DFT results

PBEsol predicts that TiV2C2 (Immm, orthorhombic) has a modulus of rigidity of 149 GPa and a Young's modulus of 364 GPa.